Calculated properties

Crystal & Symmetry & System & Method & Remark & Result \\
\hline
Gd2Co2AlC & Immm & (001) surface & r2SCAN & on (001), next to Al, Co and Gd & N2 dissociation barrier relative to the adsorbed molecule at the r2SCAN level 1.27 eV; energy barrier for dissociating gaseous N2 on the surface (r²SCAN) 0.15 eV; dissociative chemisorption energy of N2 with fragments on neighbouring sites at the r²SCAN level -1.28 eV; r2SCAN TS energy for N2 dissociation relative to the gas-phase molecule and clean surface 0.155 eV \\
Ba3Zn3Ga2 & Cmcm & (010) surface & r2SCAN & on (010), next to Ba and Zn & N2 dissociation barrier relative to the adsorbed molecule at the r2SCAN level 1.55 eV; energy barrier for dissociating gaseous N2 on the surface (r²SCAN) 0.63 eV; dissociative chemisorption energy of N2 with fragments on neighbouring sites at the r²SCAN level -1.38 eV; r2SCAN TS energy for N2 dissociation relative to the gas-phase molecule and clean surface 0.63 eV \\
Mn5Co3(100) surface & Cmmm & - & r2SCAN & on the MnCo side of (100), next to Co and Mn & N2 dissociation barrier relative to the adsorbed molecule at the r2SCAN level 1.13 eV; energy barrier for dissociating gaseous N2 on the surface (r²SCAN) 0.12 eV; dissociative chemisorption energy of N2 with fragments on neighbouring sites at the r²SCAN level -1.91 eV; r2SCAN TS energy for N2 dissociation relative to the gas-phase molecule and clean surface 0.12 eV \\
Sr2ZnAl(001) surface & Amm2 & - & r2SCAN & on the first side of (001), next to Al and Sr & N2 dissociation barrier relative to the adsorbed molecule at the r2SCAN level 1.08 eV \\
LaCu4Si2 & Cmmm & (041) surface & r2SCAN & on (041), next to La and Si & N2 dissociation barrier relative to the adsorbed molecule at the r2SCAN level 1.31 eV; energy barrier for dissociating gaseous N2 on the surface (r²SCAN) 1.04 eV; dissociative chemisorption energy of N2 with fragments on neighbouring sites at the r²SCAN level -0.62 eV; r2SCAN TS energy for N2 dissociation relative to the gas-phase molecule and clean surface 1.045 eV \\
Ti3CO2 & Fddd & (010) surface & r2SCAN & on (010), next to C and Ti & N2 dissociation barrier relative to the adsorbed molecule at the r2SCAN level 1.79 eV; energy barrier for dissociating gaseous N2 on the surface (r²SCAN) 1.06 eV; dissociative chemisorption energy of N2 with fragments on neighbouring sites at the r²SCAN level -0.98 eV; r2SCAN TS energy for N2 dissociation relative to the gas-phase molecule and clean surface 1.062 eV \\
Li2Y2Zn15(0001) surface & R-3m & - & r2SCAN & on the YZn3 side of (0001), next to Y and Zn & N2 dissociation barrier relative to the adsorbed molecule at the r2SCAN level 1.21 eV; energy barrier for dissociating gaseous N2 on the surface (r²SCAN) 0.76 eV; r2SCAN TS energy for N2 dissociation relative to the gas-phase molecule and clean surface 0.759 eV \\
Nb3B2(201) surface & P4/mbm & - & r2SCAN & on (201), next to B and Nb & N2 dissociation barrier relative to the adsorbed molecule at the r2SCAN level 0.60 eV; dissociative chemisorption energy of N2 with fragments on neighbouring sites at the r²SCAN level -3.00 eV; r2SCAN TS energy for N2 dissociation relative to the gas-phase molecule and clean surface -0.804 eV \\
CeIrCd2(010) surface & Cmcm & - & r2SCAN & on (010), next to Cd and Ce & N2 dissociation barrier relative to the adsorbed molecule at the r2SCAN level 0.78 eV; energy barrier for dissociating gaseous N2 on the surface (r²SCAN) 0.49 eV; dissociative chemisorption energy of N2 with fragments on neighbouring sites at the r²SCAN level -1.12 eV; r2SCAN TS energy for N2 dissociation relative to the gas-phase molecule and clean surface 0.489 eV \\
Ca4Zn3Si(001) surface & Pmm2 & - & r2SCAN & on the second side of (001), next to Ca and Zn & N2 dissociation barrier relative to the adsorbed molecule at the r2SCAN level 1.23 eV; energy barrier for dissociating gaseous N2 on the surface (r²SCAN) 0.56 eV; dissociative chemisorption energy of N2 with fragments on neighbouring sites at the r²SCAN level -1.00 eV; r2SCAN TS energy for N2 dissociation relative to the gas-phase molecule and clean surface 0.557 eV \\
Mn2FeAl3(103) surface & P4/mmm & - & r2SCAN & on (103), next to Al and Mn & N2 dissociation barrier relative to the adsorbed molecule at the r2SCAN level 1.50 eV; energy barrier for dissociating gaseous N2 on the surface (r²SCAN) 1.26 eV; dissociative chemisorption energy of N2 with fragments on neighbouring sites at the r²SCAN level -0.72 eV; r2SCAN TS energy for N2 dissociation relative to the gas-phase molecule and clean surface 1.263 eV \\
EuCu2Al3 & P6/mmm & (10-10) surface & r2SCAN & on the EuAl side of (10−10), next to Al and Eu & N2 dissociation barrier relative to the adsorbed molecule at the r2SCAN level 0.49 eV; energy barrier for dissociating gaseous N2 on the surface (r²SCAN) 0.19 eV; r2SCAN TS energy for N2 dissociation relative to the gas-phase molecule and clean surface 0.193 eV \\